{"compound": "GaAs", "system": "N substituting for As adjacent to Cu substituting for Ga, trigonal C_3v center, charge q = -2", "method": "r2SCAN", "N–Ga separation averaged over 3 neighbours of the defect's nitrogen atom (64-site supercell, single-k-point sampling) [Å]": 1.998, "net integrated spin magnetization [μB]": 0}